RPBE on r²SCAN geometries predicts that substitutional silicon on an copper site in a-Cu50Zr50 (arithmetic mean over sites) (remark: the same calculation in r2SCAN missed its lab check; a learned potential made the glass; only 1 site gave a value; sites were chosen for an easy hop of the host's atom) has a vacancy-hop activation energy relative to Cu self-diffusion (migration barrier difference minus binding energy) of 0.16 eV.